* rhombohedral scandium hafnium nitride (Sc3Hf5N8) in R-3m, no. 166: SevenNet-0 (machine-learned potential) single-crystal elastic constant C44 116.5 GPa, Poisson's ratio ν_H in the Hill approximation 0.317, polycrystalline P-wave velocity 6.071 km/s, transverse wave speed c_T in a polycrystalline solid 3.141 km/s, Debye temperature derived from elastic moduli 462.5 K
* rhombohedral V2WMo2 intermetallic in R-3m, no. 166: PBEsol single-crystal elastic constant C33 355.7 GPa, single-crystal elastic constant C44 118.5 GPa, Poisson's ratio ν_H in the Hill approximation 0.330, polycrystalline P-wave velocity 5.926 km/s, transverse wave speed c_T in a polycrystalline solid 2.985 km/s, Debye temperature derived from elastic moduli 409.7 K
* monoclinic Ni2CuAg5Al2 intermetallic in Pm, no. 6: PBEsol net magnetization 0.06 μ_B/atom
* Y2Pt4Ga3Si in C222: rMS-RPBEl near-Fermi-level density of states (DOS, window half-width ≈ 0.4 eV) 0.417 states/eV per atom
* tetragonal HfRhNiZn intermetallic in I-4m2, no. 119, (100)-oriented surface, d_slab = 4.0 Å: HSE06 theoretical band-gap energy 0.00 eV
* V11Ru in Immm, (001) surface, 18.7 Å film: HSE06 theoretical band-gap energy 0.00 eV
* monoclinic USeO5 in P2_1/m, no. 11, P_O (site 1 of 3), 1/20 substitution: rVV10 net spin magnetic moment per cell 1 μB, maximum local spin moment 0.316 μB
* Zn2HgS3 in Cmc21: PBEsol (remark: doubtful) mean high-frequency relative permittivity 7.127, static refractive index n(0) averaged over directions 2.670
* monoclinic niobium telluride (Nb2Te3) in C2/m, no. 12, (100)-oriented surface, d_slab = 6.2 Å: HSE12 (remark: doubtful: it includes the strain energy of another functional's geometry) E_surf 0.02 J m-2
* monoclinic ordered In0.5Al0.5P0.375As0.625 in Cm, no. 8, Cd_In (site 2 of 4), 1/8 substitution: optB88-vdW (remark: doubtful: it includes the strain energy of another functional's geometry) ΔE_sub 0.71 eV
* tetragonal magnesium zinc telluride (MgZn2Te3) in I-4m2, no. 119, (100)-oriented surface, d_slab = 10.9 Å: HSE06 theoretical band-gap energy 2.70 eV
* Sc6SiSe5, (010)-oriented slab, roughly 12 Å in thickness, a {110} face of the cubic parent, outermost scandium substituted with aluminum: HSE06 near-Fermi-level density of states (DOS, window half-width ≈ 0.2 eV) 0.264 states/eV per atom
* Mg4Rh3Ni in R-3m, Zn substituting for Mg (next to 3 Ni and 5 Rh), 1 in 16: HSE06 near-Fermi-level density of states (DOS, window half-width ≈ 0.4 eV) 0.358 states/eV per atom
* tetragonal Ta8W intermetallic in I4/mmm, no. 139, N_i (q = 0), 27-site supercell: HSE06 near-Fermi-level density of states (DOS, window half-width ≈ 0.4 eV) 0.805 states/eV per atom
* orthorhombic titanium ruthenium bismuth oxide (TiRuBi2O8) in Amm2, no. 38: SevenNet-0 (machine-learned potential) ΔE_f -1.55 eV/atom
* monoclinic GeSi2 in P2_1/m, no. 11, (010)-oriented surface, hydrogen-terminated film, 7.8 Å thick: HISS EA 3.06 eV
* cubic CaAuAgIn intermetallic in F-43m, no. 216: PBEsol near-Fermi-level density of states (DOS, window half-width ≈ 0.4 eV) 0.390 states/eV per atom
* trigonal strontium silver telluride (SrAg2Te2) in P-3m1, no. 164, (10-11)-oriented surface, d_slab = 10.6 Å: HISS theoretical band-gap energy 2.31 eV
* monoclinic magnesium vanadium oxide (Mg2V3O8) in C2/m, no. 12: HSE06 theoretical band-gap energy 1.97 eV
* rubidium sodium magnesium oxide (RbNaMgO2), (001)-oriented slab, film thickness ~9 Å, plane indexed on the ordered lattice, K replacing the outermost Rb atoms: PBEsol theoretical minimum direct energy gap 1.851 eV
* orthorhombic TiCoAl4 intermetallic in Amm2, no. 38, V_Al (q = 0) (site 2 of 4), 36-atom cell, μ_i = μ_i(pure element): r²SCAN formation energy E_f 1.77 eV
* tetragonal Ru2CoAl3 intermetallic in P4/nmm, no. 129, (100)-oriented surface, d_slab = 10.4 Å: HSE06 theoretical band-gap energy 0.00 eV
* ferroelectric lithium niobate, In_Li, 1/8 substitution: r²SCAN (remark: doubtful: the moment doesn't fit the electron count, so bands are partly filled on this k-mesh) net spin magnetic moment per cell 0.741 μB, maximum local spin moment 0.104 μB
* rhombohedral indium scandium oxide (InScO3) in R3m, no. 160: MACE-MPA-0 (machine-learned potential) ΔE_f -2.65 eV/atom